Calculated properties

formula & system & theory & remark & result \\
\hline
amorphous Ga₂O₃ & Ga atom (bonded to 4 O at 1.82 to 1.86 Å), pristine, quenched model 5 & LAK on r2SCAN geometries & such values missed their lab check; a learned potential made the glass & ⁷¹Ga C_Q 11.5 MHz \\
the gas-phase ligand exchange Hf(N(CH3)2)3Cp + BH3 → HfH(N(CH3)2)2Cp + BH2N(CH3)2 & - & transition-state theory with Eckart tunneling on ωB97M-V//ωB97X-D3(BJ) & not checked against measurements; in ωB97M-V at 300 °C it's limited by collisions, so only an upper bound; overstated, as the saddle lies below the reactants & log10 of the bimolecular rate constant in cm³/(molecule·s) at 100 °C (high-pressure limit) -9.2; log10 of the bimolecular rate constant in cm³/(molecule·s) at 200 °C (high-pressure limit) -9.2; log10 of the bimolecular rate constant in cm³/(molecule·s) at 300 °C (high-pressure limit) -9.1; log10 of the bimolecular rate constant in cm³/(molecule·s) at 400 °C (high-pressure limit) -9.1 \\
reaction Pt(acac)2(g) + 3/2 SiH(CH3)3(g) → Pt(s) + 3/2 SiH3OC(CH3)(CHC(CH3)(O))(g) + 1/2 CH3C(CH2)OH(g) + 5/2 C2H4(g) + 1/2 HCHO(g) & acac: acetylacetonate & ωB97M(2) with measured sublimation enthalpies & the same calculation in ωB97M-V missed its lab check & ΔH(298 K) of reaction 2.91 eV \\
amorphous InGaZnO4 (cooled at 3 K/ps) & O atom (bonded to 1 In, 1 Ga and 1 Zn; 3.43 Å from the defect) at an O vacancy holding one H (charge -1; as H on metal; the missing O was bonded to 2 Ga and 2 Zn; nearest metals Ga at 1.6 Å, Zn at 1.7 Å, Zn at 2.0 Å, Ga at 2.5 Å and Zn at 3.4 Å) & HSE06 on r2SCAN geometries & such values missed their lab check; a learned potential made the glass; it may ionize in a larger cell; metals trap two of the electrons, and in HSE06 such forms are almost never as stable as charge +1 & ¹⁷O quadrupolar coupling constant C_Q 5.74 MHz \\